{"compound": "reaction Ru(CH2CHCHCH2)(PhEt)* + O* → Ru(CH2CHCHCH)(PhEt)* + OH* on Ru(10-15)", "system": "PhEt: ethylbenzene", "method": "optB88-vdW//rev-vdW-DF2", "remark": "this method puts whole depositions too far uphill", "ΔEr (each adsorbed species calculated separately) [eV]": -1.07}
{"compound": "reaction Al(CH3)3* → Al(CH3)2* + CH3* on Al/Ni-terminated NiAl(110) precovered with 7.5 Cl per nm²", "system": "0.94 nm² of surface per periodic cell", "method": "r²SCAN+rVV10//rev-vdW-DF2", "remark": "this method puts whole depositions too far uphill; the layer rearranges into a higher form than its reference, and a lower one may exist", "ΔEr (each adsorbed species calculated separately) [eV]": -0.84}
{"compound": "reaction Mo((CH3)3CN)2(N(CH3)2)2(NH2)* → Mo((CH3)3CN)2(N(CH3)2)2* + NH2* on Mo/N-terminated β-Mo2N(001)", "method": "rev-vdW-DF2", "remark": "this method puts whole depositions too far uphill", "ΔEr (each adsorbed species calculated separately) [eV]": -1.18}
{"compound": "the reaction MoCp(CO)2(NO)* + O* → Mo(cyclo[CCHCHCHCH])(CO)2(NO)* + OH* on Mo(110)", "method": "rev-vdW-DF2", "remark": "this method puts whole depositions too far uphill; a ligand is bound by another atom than usual", "ΔEr (each adsorbed species calculated separately) [eV]": 0.88}
{"compound": "Pt(111) (clean surface)", "system": "reaction MoOCl4 → MoOCl3* + Cl*, cell footprint 1.07 nm²", "method": "rev-vdW-DF2//r²SCAN+rVV10", "remark": "not checked against measurements; its electronic state is in doubt", "reaction energy to the adsorbed products, relative to the separated reactants [eV]": -2.10}
{"compound": "bare a-Al2O3", "system": "reaction Hf(NMe2)4 → Hf(NMe2)3* + NMe2* (Hf(NMe2)4 = tetrakis(dimethylamido)hafnium) at a full inhibitor layer of (dimethylamino)trimethylsilane (bound by SiMe3(NMe2) → SiC4H12N* + CH3*; 0.9 per nm²), cell footprint 1.11 nm²", "method": "optB88-vdW//r²SCAN+rVV10", "remark": "not checked against measurements; one patch of a glass that a learned potential made", "reaction energy to the adsorbed products, relative to the separated reactants [eV]": -0.77}
{"compound": "the reaction Ti(HI)(NH)* → Ti(NH)* + HI* on N/Ti-terminated TiN(100)", "method": "r²SCAN+rVV10//rev-vdW-DF2", "remark": "this method puts whole depositions too far uphill", "ΔEr (each adsorbed species calculated separately) [eV]": 0.58}
{"compound": "Al(CH2CHCH2)(CH3)(a) → Al(CH3)(a) + CH2CHCH2(a), IrAl(110), Al/Ir termination", "method": "rev-vdW-DF2", "remark": "this method puts whole depositions too far uphill", "ΔEr (each adsorbed species calculated separately) [eV]": -0.56}
{"compound": "non-crystalline HfO2 with 6.7 surface OH groups per square nanometer", "system": "reaction OH* + HCOOH → O2CH* + H2O, cell footprint 1.19 nm²", "method": "r²SCAN+rVV10", "remark": "not checked against measurements; one patch of a glass that a learned potential made", "reaction energy to the adsorbed products, relative to the separated reactants [eV]": -1.61, "reaction energy between isolated reactants and isolated products [eV]": -0.44, "reaction energy for desorption of the gaseous product [eV]": 1.18}
{"compound": "SiOCH, modeled as methylated amorphous SiO2 with 2.8 Si-CH3 and 1.4 OH per nm²", "system": "reaction OH* + FC6H4NH2 → C6H5FN* + H2O, cell footprint 1.45 nm²", "method": "ωB97M-V//r²SCAN+rVV10", "remark": "not checked against measurements; one patch of a glass that a learned potential made; the slab may have a lower form", "reaction energy to the adsorbed products, relative to the separated reactants [eV]": -0.30, "reaction energy between isolated reactants and isolated products [eV]": 0.09, "reaction energy for desorption of the gaseous product [eV]": 0.40}
{"compound": "CH2NCH* + O* -> CH2NC* + OH* on Cu (111)", "method": "RPBE//rev-vdW-DF2", "remark": "not checked against measurements", "ΔEr (each adsorbed species calculated separately) [eV]": -0.67}
{"compound": "clean GaAs (110)", "system": "reaction Ga(CH3)3(g) → Ga(CH3)2* + CH3* (dissociative adsorption; Ga(CH3)2 goes to the As atom and CH3 to the Ga atom) at two bonded surface atoms (bare Ga and bare As), cell cross-section 1.35 nm² parallel to the surface", "method": "rev-vdW-DF2//r²SCAN+rVV10", "remark": "not checked against measurements", "E(product) − E(separated reactants) [eV]": -1.14}
{"compound": "Si(110), with one H on each top Si atom", "system": "etch step (*Si)(*SiH)SiF2 + F(g) → (*SiH)SiF3 + *Si• (F• breaking the Si-Si back bond; once the site has reacted with 1 HF), 1.25 nm² cell", "method": "HSE06-D3(BJ)//r²SCAN+rVV10 with a ωB97M-V cluster correction", "remark": "not checked against measurements", "energy of the product relative to the separated reactants [eV]": -4.51}
{"compound": "Nb(110) with 0.8 Cl per nm² on its terrace", "system": "etch step *NbO + *Cl → NbOCl(g) (the Nb is an adatom, and takes Cl from the terrace), 1.23 nm² cell", "method": "RPBE//r²SCAN+rVV10", "remark": "not checked against measurements; its electronic state is in doubt; the open-shell product is less sure", "reaction energy to the separated products [eV]": 4.11}
{"compound": "reaction Ta(NH2)(Cp)* → Ta(Cp)* + NH2* on N-terminated ε-TaN(10-11)", "method": "r²SCAN+rVV10//rev-vdW-DF2", "remark": "this method puts whole depositions too far uphill", "ΔEr (each adsorbed species calculated separately) [eV]": -0.43}
{"compound": "CO(a) → C(a) + O(a) over the Ni/Si-terminated NiSi(111) facet", "method": "RPBE//rev-vdW-DF2", "remark": "not checked against measurements; the surface itself rearranges", "ΔEr (each adsorbed species calculated separately) [eV]": -0.68}
{"compound": "otherwise H-covered Si(001)-2×1, with its top three layers of Ge", "system": "reaction Cl* + H* → HCl(g) (recombinative desorption; both atoms leave one Ge atom) with both atoms from the first of two neighbouring top atoms that aren't dimerised (GeH-Cl and GeH-H), cell cross-section 2.36 nm² parallel to the surface", "method": "HSE06-D3(BJ)//r²SCAN+rVV10", "remark": "not checked against measurements", "reaction energy to the separated products [eV]": 1.42, "pre-desorption reaction energy (to adsorbed products) [eV]": 1.18, "energy cost of desorbing the gaseous product from the surface [eV]": 0.24}
{"compound": "F-transfer step from adsorbed PF2 to the Ir(111) surface, PF2* → PF* + F*", "method": "RPBE//rev-vdW-DF2", "remark": "not checked against measurements", "ΔEr (each adsorbed species calculated separately) [eV]": 0.62}
{"compound": "decomposition of chemisorbed or physisorbed CH2CC to surface-bound CHCC and H on Al/Co-terminated CoAl(110)", "method": "optB88-vdW//rev-vdW-DF2", "remark": "not checked against measurements", "ΔEr (each adsorbed species calculated separately) [eV]": 0.10}
{"compound": "surface decomposition of TiI2* to TiI* + I* on the Si termination of TiSi2(111) in the C54 phase", "method": "RPBE//rev-vdW-DF2", "remark": "this method puts whole depositions too far uphill", "ΔEr (each adsorbed species calculated separately) [eV]": 0.00}
{"compound": "hydroxylated monoclinic ZrO2 (-111) surface with a bridging OH density of 4.5 nm⁻²", "system": "reaction MoO2Cl2 → MoO2Cl* + Cl*, cell footprint 1.33 nm²", "method": "HSE06-D3(BJ)//r²SCAN+rVV10", "remark": "not checked against measurements; other bonds change too", "reaction energy to the adsorbed products, relative to the separated reactants [eV]": -2.82}
{"compound": "scission of surface-bound Co(CH2CHCH2)(CO) into surface-bound Co(CH2CHCH2) and CO on Co(0001)", "method": "r²SCAN+rVV10//rev-vdW-DF2", "remark": "this method puts whole depositions too far uphill", "ΔEr (each adsorbed species calculated separately) [eV]": 0.24}
{"compound": "borosilicate glass with four B to 15 Si (modelled as Si30B8O72)", "system": "reaction B-O + H2O → B-OH + H-O of one molecule with one B-O bond, lowest found in a search over such bonds", "method": "r²SCAN+rVV10", "remark": "this method missed its lab check on reaction energies; the glass is a bond-switching model", "reaction energy relative to the gas-phase molecule and the pristine glass (negative = exothermic) [eV]": -0.87}
{"compound": "reaction NH* + O* → OH* + N* on Al-terminated θ-CuAl2(001)", "method": "r²SCAN+rVV10//rev-vdW-DF2", "remark": "not checked against measurements", "ΔEr (each adsorbed species calculated separately) [eV]": 1.29}